We ran PBE0-D3(BJ)//ωB97X-D3(BJ) on gaseous ReBr3⁻ (sextet, anion of: rhenium tribromide) and found that its relative electronic energy of the quartet state (sextet = 0) is 0.36 eV.

We ran r²SCAN-D4//ωB97X-D3(BJ) on gaseous RuS⁺ (sextet, cation of: ruthenium monosulfide) (remark: a ground state's spin is unsure) and found that its relative electronic energy of the quartet state (sextet = 0) is 0.22 eV.

When gaseous NbBr⁻ (sextet, anion of: niobium monobromide) is calculated with r²SCAN-D4//ωB97X-D3(BJ) (remark: a ground state's spin is unsure), the relative electronic energy of the quartet state (sextet = 0) is 0.44 eV.

We ran r²SCAN-D4//ωB97X-D3(BJ) on gaseous FeOF2⁻ (sextet, anion of: difluorooxoiron) (remark: the quartet is spin-contaminated, so the true gap may differ much) and found that its relative electronic energy of the quartet state (sextet = 0) is 0.37 eV.

We ran B2GP-PLYP-D3(BJ)//ωB97X-D3(BJ) on gaseous Fe(dmbd)⁻ (sextet, anion of: (2,3-dimethylbutadiene)iron) (remark: the quartet is spin-contaminated, so the true gap may differ much; a ground state's spin is unsure; the ion may have a lower form) and found that its relative electronic energy of the quartet state (sextet = 0) is 0.16 eV.

We ran B2GP-PLYP-D3(BJ)//ωB97X-D3(BJ) on gaseous MoS⁻ (sextet, anion of: molybdenum monosulfide) (remark: the quartet is spin-contaminated, so the true gap may differ much) and found that its relative electronic energy of the quartet state (sextet = 0) is 0.42 eV.

When gaseous RuI2⁺ (sextet, cation of: ruthenium diiodide) is calculated with PBE0-D3(BJ)//ωB97X-D3(BJ) (remark: a ground state's spin is unsure), the relative electronic energy of the quartet state (sextet = 0) is 0.00 eV.

We ran B2GP-PLYP-D3(BJ)//ωB97X-D3(BJ) on gaseous MoH2⁻ (sextet, anion of: molybdenum dihydride) (remark: the quartet is spin-contaminated, so the true gap may differ much) and found that its relative electronic energy of the quartet state (sextet = 0) is 0.58 eV.

We ran ωB97M-V//ωB97X-D3(BJ) on gaseous FeF2(CO)3⁺ (sextet, cation of: tricarbonyldifluoroiron) (remark: a ground state's spin is unsure) and found that its relative electronic energy of the quartet state (sextet = 0) is 0.03 eV.

We ran r²SCAN-D4//ωB97X-D3(BJ) on gaseous ReH2 (name: rhenium dihydride) (remark: a ground state's spin is unsure) and found that its relative electronic energy of the quartet state (sextet = 0) is 0.26 eV.

We ran r²SCAN-D4//ωB97X-D3(BJ) on gaseous MoCl(NCMe) (name: (acetonitrile)chloromolybdenum) (remark: a ground state's spin is unsure) and found that its relative electronic energy of the quartet state (sextet = 0) is 0.04 eV.

When gaseous Re(NH2)⁻ (sextet, anion of: amidorhenium) is calculated with B2GP-PLYP-D3(BJ)//ωB97X-D3(BJ) (remark: a structure keeps a stray imaginary mode), the relative electronic energy of the quartet state (sextet = 0) is 0.55 eV.

We ran r²SCAN-D4//ωB97X-D3(BJ) on gaseous FeBr2⁺ (sextet, cation of: iron dibromide) (remark: the quartet is spin-contaminated, so the true gap may differ much) and found that its relative electronic energy of the quartet state (sextet = 0) is 1.09 eV.

When gaseous Re(NMe2)⁺ (sextet, cation of: (dimethylamido)rhenium) is calculated with r²SCAN-D4//ωB97X-D3(BJ) (remark: a ground state's spin is unsure), the relative electronic energy of the quartet state (sextet = 0) is 0.29 eV.

When gaseous Mn(allyl)⁺ (sextet, cation of: (allyl)manganese) is calculated with PBE0-D3(BJ)//ωB97X-D3(BJ) (remark: the quartet is spin-contaminated, so the true gap may differ much), the relative electronic energy of the quartet state (sextet = 0) is 0.45 eV.

When gaseous WClBr⁻ (sextet, anion of: bromochlorotungsten) is calculated with ωB97M-V//ωB97X-D3(BJ) (remark: a ground state's spin is unsure; the ion may have a lower form), the relative electronic energy of the quartet state (sextet = 0) is 0.00 eV.